According to LAK on r2SCAN geometries, an O atom (bonded to 2 In and 2 Zn; 3.31 Å from the defect) at an O vacancy (charge 0; the missing O was bonded to 1 In and 2 Ga; nearest metals Ga at 1.5 Å, In at 1.9 Å, Ga at 2.2 Å, Ga at 3.4 Å and Ga at 3.5 Å) in amorphous In-Ga-Zn-O (In:Ga:Zn = 3:2:1) (remark: such values missed their lab check; a learned potential made the glass) has a ¹⁷O NMR quadrupolar coupling parameter C_Q of -2.41 MHz.

At the r²SCAN level, an O atom (neighbours Ga at 1.93 Å (which has 4 O), Ga at 1.95 Å (5 O), Ga at 1.95 Å (3 O), Zn at 2.37 Å (6 O); 2.67 Å from the defect) at an O vacancy (charge 0; the missing O was bonded to 3 Ga; nearest metals Ga at 1.5 Å, Ga at 1.6 Å, Ga at 2.8 Å, Ga at 3.1 Å and Ga at 3.7 Å) in Ga-Zn-O in the amorphous phase (Ga:Zn at. ratio 5:1) (remark: such values missed their lab check; a learned potential made the glass) shows a ¹⁷O NMR quadrupolar coupling parameter C_Q of 2.44 MHz and an electric field gradient asymmetry parameter of 0.48.

According to HSE06 on r2SCAN geometries, an O atom (bonded to 3 In and 1 Ga; 2.66 Å from the defect) at interstitial H (charge -1; as H on metal; nearest metals Ga at 1.6 Å, Ga at 1.6 Å, Ga at 2.5 Å, Ga at 3.1 Å and Ga at 3.3 Å) in amorphous In-Ga-Zn-O (In:Ga:Zn = 1:4:1) (remark: such values missed their lab check; a learned potential made the glass; usually not the lowest form at this charge; includes a lasting rearrangement of the glass) has a ¹⁷O NMR quadrupolar coupling parameter C_Q of 2.16 MHz.

According to HSE06 on r2SCAN geometries, an O atom (bonded to 4 In; 3.33 Å from the defect) at an O vacancy holding two H (charge +2; as one H on metal and a hydroxyl; the missing O was bonded to 1 In and 2 Ga; nearest metals Ga at 2.0 Å, Ga at 2.1 Å, In at 2.4 Å, In at 3.0 Å and Ga at 3.7 Å) in In-Ga-O in the amorphous phase (In:Ga at. ratio 2:1) (remark: such values missed their lab check; a learned potential made the glass) has a ¹⁷O NMR quadrupolar coupling parameter C_Q of -2.44 MHz.

At the r²SCAN level, an O atom (bonded to 2 Ga and 1 Zn; 2.96 Å from the defect) at interstitial H (charge -1; as a hydroxyl; nearest metals Ga at 2.4 Å, Ga at 2.4 Å, Ga at 2.7 Å, Zn at 2.8 Å and Ga at 3.1 Å) in Ga-Zn-O in the amorphous phase (Ga:Zn at. ratio 2:1) (remark: such values missed their lab check; a learned potential made the glass; metals trap two of the electrons; includes a lasting rearrangement of the glass) shows a ¹⁷O NMR quadrupolar coupling parameter C_Q of 5.71 MHz and an electric field gradient asymmetry parameter of 0.40.

According to r²SCAN, an O atom (bonded to 1 In and 2 Ga; 3.52 Å from the defect) at an O vacancy holding one H (charge -1; as H on metal; the missing O was bonded to 3 Ga; nearest metals Ga at 2.0 Å, Ga at 2.0 Å, Ga at 2.6 Å, In at 3.2 Å and Ga at 3.3 Å) in amorphous In-Ga oxide (In:Ga = 1:2) (remark: such values missed their lab check; a learned potential made the glass; metals trap two of the electrons, and in HSE06 such forms are almost never as stable as charge +1) has a ¹⁷O NMR quadrupolar coupling parameter C_Q of 6.08 MHz and an electric field gradient asymmetry parameter of 0.36.

At the HSE06 on r2SCAN geometries level, an O atom (bonded to 2 In and 2 Zn at 1.97 to 2.27 Å) in In-Zn-O in the amorphous phase (In:Zn at. ratio 2:1) (defect-free, quenched sample 3) (remark: such values missed their lab check; a learned potential made the glass) shows a ¹⁷O NMR quadrupolar coupling parameter C_Q of 4.00 MHz.

According to r²SCAN, an O atom (bonded to 3 In at 2.06 to 2.12 Å) (the higher in coupling of 2 such) in amorphous In-Ga-Zn-O (In:Ga:Zn = 10:1:1) (defect-free, quenched sample 6) (remark: such values missed their lab check; a learned potential made the glass) has a ¹⁷O NMR quadrupolar coupling parameter C_Q of 4.81 MHz and an electric field gradient asymmetry parameter of 0.86.

At the r²SCAN level, an O atom (bonded to 1 Ga and 2 Zn; 3.88 Å from the defect) at interstitial H (charge -1; as a hydroxyl; nearest metals Zn at 2.2 Å, Zn at 2.5 Å, Ga at 2.7 Å, Ga at 2.8 Å and Ga at 3.0 Å) in amorphous Ga-Zn oxide (Ga:Zn = 1:1) (remark: such values missed their lab check; a learned potential made the glass; metals trap two of the electrons) shows a ¹⁷O NMR quadrupolar coupling parameter C_Q of -3.21 MHz and an electric field gradient asymmetry parameter of 0.69.

According to LAK on r2SCAN geometries, an O atom (bonded to 2 In and 2 Zn; 3.16 Å from the defect) at interstitial H (charge -1; as H on metal; nearest metals Zn at 1.7 Å, Zn at 1.7 Å, Zn at 2.9 Å, Zn at 3.1 Å and Zn at 3.2 Å) in In-Zn-O in the amorphous phase (In:Zn at. ratio 1:5) (remark: such values missed their lab check; a learned potential made the glass; usually not the lowest form at this charge; the sign means little, as η is near 1) has a ¹⁷O NMR quadrupolar coupling parameter C_Q of 2.49 MHz.

At the HSE06 on r2SCAN geometries level, an O atom (bonded to 1 In, 2 Ga and 1 Zn; to 1 In and 2 Ga without the defect; 3.64 Å from the defect) at an O vacancy (charge +2; the missing O was bonded to 2 Ga and 1 Zn; nearest metals Ga at 2.0 Å, Zn at 2.1 Å, Zn at 2.7 Å, Ga at 3.2 Å and Ga at 3.2 Å) in amorphous In-Ga-Zn-O (In:Ga:Zn = 2:3:1) (remark: such values missed their lab check; a learned potential made the glass; includes a lasting rearrangement of the glass) shows a ¹⁷O NMR quadrupolar coupling parameter C_Q of 3.63 MHz.

At the HSE06 on r2SCAN geometries level, an O atom (bonded to 2 In and 1 Ga; to 2 In and 2 Ga without the defect; 2.48 Å from the defect) at an O vacancy with one H 3.7 Å away (charge -1; as H on metal; the missing O was bonded to 2 In and 1 Ga; the metals nearest to the vacant site are In at 2.0 Å, In at 2.0 Å, In at 3.4 Å, In at 3.4 Å and In at 3.5 Å) in amorphous In-Ga oxide (In:Ga = 3:1) (remark: such values missed their lab check; a learned potential made the glass; metals trap two of the electrons, and in HSE06 such forms are almost never as stable as charge +1) shows a ¹⁷O NMR quadrupolar coupling parameter C_Q of 4.57 MHz.

According to LAK on r2SCAN geometries, an O atom (bonded to 4 Zn; 3.57 Å from the defect) at an O vacancy (charge +2; the missing O was bonded to 2 Ga and 1 Zn; nearest metals Ga at 2.1 Å, Zn at 2.6 Å, Zn at 3.0 Å, Ga at 3.3 Å and Zn at 3.4 Å) in Ga-Zn-O in the amorphous phase (Ga:Zn at. ratio 1:5) (remark: such values missed their lab check; a learned potential made the glass) has a ¹⁷O NMR quadrupolar coupling parameter C_Q of -1.28 MHz.

At the r²SCAN level, an O atom (neighbours In at 2.09 Å (which has 6 O), In at 2.12 Å (6 O), In at 2.19 Å (5 O); 3.82 Å from the defect) at interstitial H (charge -1; as H on metal; nearest metals In at 1.9 Å, In at 2.1 Å, In at 2.9 Å, In at 3.3 Å and In at 3.4 Å) in amorphous form of In$_2$O$_3$ (remark: such values missed their lab check; a learned potential made the glass; usually not the lowest form at this charge) shows a ¹⁷O NMR quadrupolar coupling parameter C_Q of 3.92 MHz and an electric field gradient asymmetry parameter of 0.58.

According to HSE06 on r2SCAN geometries, an O atom (bonded to 4 Zn; 3.03 Å from the defect) at interstitial H (charge -1; as a hydroxyl; nearest metals Zn at 2.2 Å, Zn at 2.5 Å, Zn at 2.6 Å, In at 2.8 Å and In at 2.9 Å) in In-Zn-O in the amorphous phase (In:Zn at. ratio 1:2) (remark: such values missed their lab check; a learned potential made the glass; it may ionize in a larger cell; metals trap two of the electrons, and in HSE06 such forms are almost never as stable as charge +1) has a ¹⁷O NMR quadrupolar coupling parameter C_Q of 1.85 MHz.

At the LAK on r2SCAN geometries level, an O atom (bonded to 3 Ga; 2.57 Å from the defect) at interstitial H (charge -1; as H on metal; nearest metals Ga at 1.6 Å, In at 2.1 Å, Ga at 3.0 Å, Ga at 3.0 Å and Ga at 3.3 Å) in In-Ga-O in the amorphous phase (In:Ga at. ratio 1:5) (remark: such values missed their lab check; a learned potential made the glass; usually not the lowest form at this charge) shows a ¹⁷O NMR quadrupolar coupling parameter C_Q of 4.01 MHz.

According to r²SCAN, an O atom (bonded to 2 In and 1 Ga at 1.80 to 2.21 Å) in In-Ga-O in the amorphous phase (In:Ga at. ratio 1:1) (defect-free, quenched sample 8) (remark: such values missed their lab check; a learned potential made the glass; the sign means little, as η is near 1) has a ¹⁷O NMR quadrupolar coupling parameter C_Q of 4.46 MHz and an electric field gradient asymmetry parameter of 0.93.

According to r²SCAN, an O atom (bonded to 2 In and 2 Zn; 2.85 Å from the defect) at an O vacancy (charge +2; the missing O was bonded to 1 In and 3 Zn; nearest metals Zn at 2.2 Å, Zn at 2.2 Å, Zn at 2.3 Å, In at 2.4 Å and Zn at 3.0 Å) in amorphous In-Ga-Zn oxide (In:Ga:Zn = 1:3:6) (remark: such values missed their lab check; a learned potential made the glass; includes a lasting rearrangement of the glass) has a ¹⁷O NMR quadrupolar coupling parameter C_Q of -2.35 MHz and an electric field gradient asymmetry parameter of 0.63.

At the r²SCAN level, an O atom (bonded to 2 In and 2 Zn; 3.31 Å from the defect) at interstitial H (charge -1; as a hydroxyl; nearest metals In at 2.5 Å, Zn at 2.5 Å, Zn at 2.6 Å, Zn at 2.6 Å and Zn at 2.7 Å) in In-Zn-O in the amorphous phase (In:Zn at. ratio 1:3) (remark: such values missed their lab check; a learned potential made the glass; it may ionize in a larger cell; metals trap two of the electrons, and in HSE06 such forms are almost never as stable as charge +1; includes a lasting rearrangement of the glass) shows a ¹⁷O NMR quadrupolar coupling parameter C_Q of 2.74 MHz and an electric field gradient asymmetry parameter of 0.08.

At the LAK on r2SCAN geometries level, an O atom (bonded to 2 In and 2 Zn; 3.35 Å from the defect) at interstitial H (charge +1; as a hydroxyl; nearest metals Zn at 2.4 Å, Zn at 2.4 Å, In at 2.6 Å, Ga at 2.7 Å and In at 2.9 Å) in amorphous In-Ga-Zn oxide (In:Ga:Zn = 5:1:6) (remark: such values missed their lab check; a learned potential made the glass) shows a ¹⁷O NMR quadrupolar coupling parameter C_Q of 2.83 MHz.

At the r²SCAN level, an O atom (neighbours In at 2.06 Å (which has 4 O), In at 2.07 Å (4 O), In at 2.17 Å (6 O); 2.48 Å from the defect) at an O vacancy (charge +2; the missing O was bonded to 3 In; nearest metals In at 2.1 Å, In at 2.2 Å, In at 2.4 Å, Ga at 3.2 Å and In at 3.3 Å) in amorphous form of InGaZnO$_4$ (remark: such values missed their lab check; a learned potential made the glass) shows a ¹⁷O NMR quadrupolar coupling parameter C_Q of 6.86 MHz and an electric field gradient asymmetry parameter of 0.21.